Q: What does RPBE//r²SCAN+rVV10 give for the reaction Hf(Me2amd)* + H(Me2amd)(g) → Hf(Me2amd)2* + H* (on O) (Me2amd = N,N'-dimethylacetamidinate) at a top Hf atom (originally bonded to 5 O) on adsorbate-free amorphous HfO2 (periodic surface cell, 1.19 nm² in area) (remark: not checked against measurements; a state may be metastable; one patch of a glass that a learned potential made)?
A: The ligand uptake energy (negative = exothermic) is 1.34 eV.

Q: What does r²SCAN+rVV10 give for the reaction Hf(acac)* + F* + Sn(acac)2(g) → Hf(acac)2* + SnF(acac)(g) at a top Hf atom (originally bonded to already come out onto the surface, 6.3 Å from its site, and has 6 F) on F-terminated m-HfO2(-111) (18.3 F nm⁻²) (restructured surface, 1.31 nm² supercell) (remark: not checked against measurements; the surface has many rebuilt forms, and lower ones may exist; the surface is metastable, as it has a lower form)?
A: The ligand uptake energy (negative = exothermic) is -0.99 eV.

Task: estimate the HSE06-D3(BJ)//r²SCAN+rVV10 result for the reaction Hf(acac)* + F* + Sn(acac)2(g) → Hf(acac)2* + SnF(acac)(g) at a top Hf atom (originally bonded to 6 F) on amorphous HfF4 (a-HfF4) (periodic surface cell, 1.39 nm² in area) (remark: not checked against measurements; a state may be metastable; one site of one small amorphous model).
Answer: ligand uptake energy (negative = exothermic) -0.45 eV

Task: estimate the ωB97M-V//r²SCAN+rVV10 result for the reaction Al(NMe2)2* + F* + Ga(NMe2)3(g) → Al(NMe2)3* + GaF(NMe2)2(g) at a top Al atom (originally bonded to 5 F) on amorphous AlF3 (1.39 nm² cell) (remark: not checked against measurements; one site of one small amorphous model).
Answer: ligand uptake energy (negative = exothermic) 0.78 eV

Q: What does RPBE//r²SCAN+rVV10 give for the reaction AlCl3(NH3)* + NH3(g) → AlCl3(NH3)2* at a top Al atom (originally bonded to 3 O) on bare α-Al2O3(0001) (1.37 nm² cell) (remark: not checked against measurements; a state may be metastable)?
A: The ligand uptake energy (negative = exothermic) is -0.92 eV.

Task: estimate the RPBE//r²SCAN+rVV10 result for the reaction Al(CH3)2* + F* + CH4(g) → Al(CH3)3* + HF(g) at a top Al atom (originally bonded to 4 F and 2 O) on amorphous AlOF (in a rebuilt form of the surface, 1.39 nm² cell) (remark: not checked against measurements; a state may be metastable; one site of one small amorphous model).
Answer: ligand uptake energy (negative = exothermic) 2.46 eV

Q: What does HSE06-D3(BJ)//r²SCAN+rVV10 give for the reaction Ga(acac)2* + F* + Hacac(g) → Ga(acac)3* + HF(g) at a top Ga atom (originally bonded to 3 F and 2 O) on surface-fluorinated β-Ga2O3(010), 11.6 F nm⁻² (periodic surface cell, 1.37 nm² in area) (remark: not checked against measurements; a state may be metastable; crowded by its periodic images; the surface is metastable, as it has a lower form)?
A: The ligand uptake energy (negative = exothermic) is 0.47 eV.

Task: estimate the RPBE//r²SCAN+rVV10 result for the reaction Zr* + F* + SiH4(g) → ZrH* + SiH3F(g) at a top Zr atom (originally bonded to 6 F) on β-ZrF4 (100) surface (periodic surface cell, 1.54 nm² in area) (remark: not checked against measurements).
Answer: ligand uptake energy (negative = exothermic) 0.99 eV

Task: estimate the r²SCAN+rVV10 result for the reaction InCl3(NH3)* + NH3(g) → InCl3(NH3)2* at a top In atom (originally bonded to 5 O) on pristine bixbyite In2O3(111) surface (periodic surface cell, 1.78 nm² in area) (remark: not checked against measurements; a state may be metastable).
Answer: ligand uptake energy (negative = exothermic) -1.30 eV

Task: estimate the r²SCAN+rVV10 result for the reaction Ga(NMe2)* + F* + HNMe2(g) → Ga(NMe2)2* + HF(g) at a top Ga atom (originally bonded to 5 F) on GaF3(01-12) at its fivefold site (2.01 nm² cell) (remark: not checked against measurements; a state may be metastable; a structure isn't fully relaxed; its electronic state is in doubt).
Answer: ligand uptake energy (negative = exothermic) -0.60 eV

Q: What does ωB97M-V//r²SCAN+rVV10 give for the reaction Y(NMe2)2* + F* + HNMe2(g) → Y(NMe2)3* + HF(g) at a top Y atom (originally bonded to 8 F) on (010) surface of YF3 (periodic surface cell, 1.66 nm² in area) (remark: not checked against measurements; a state may be metastable)?
A: The ligand uptake energy (negative = exothermic) is 3.45 eV.

Q: What does RPBE//r²SCAN+rVV10 give for the reaction Sn(tfac)* + Htfac(g) → Sn(tfac)2* + H* (on O) (tfac = trifluoroacetylacetonate) at a top Sn atom (originally bonded to 5 O) on (110)-oriented rutile SnO2 with a bare surface (periodic surface cell, 1.29 nm² in area) (remark: not checked against measurements; a state may be metastable; crowded by its periodic images; sensitive to the slab's thickness)?
A: The ligand uptake energy (negative = exothermic) is 1.51 eV.